zirconium tantalum tin selenide ZrTaSnSe6 in P3m1, No. 156, uniaxial strain ε = +1% along [11-20]
functional: LDA
density of states within about 0.2 eV of the Fermi level: 0.306 states/eV per atom